## PbSiCTe in R3m
r²SCAN+rVV10 results
cell length a: 3.811 Å
unit-cell edge length c: 25.37 Å
density: 5.851 g/cm3
average nearest-neighbor distance: 2.131 Å
distance from lead to the closest atom in its first coordination shell: 2.428 Å
distance from lead to the furthest atom in its first coordination sphere: 2.428 Å

## reidite-type HfSiO4
HSE06@PBE results
calculated Eg (direct): 7.080 eV

## PtTe2 in P-3m1
PBE+D3(BJ) results
DOS(EF): 0.452 states/eV per atom

## Pt3Ni4Ge3Si in P3m1, biaxially strained by +0.8% in the (0001) plane
MACE-MPA-0 (machine-learned potential) results
atomic volume: 15 Å3/atom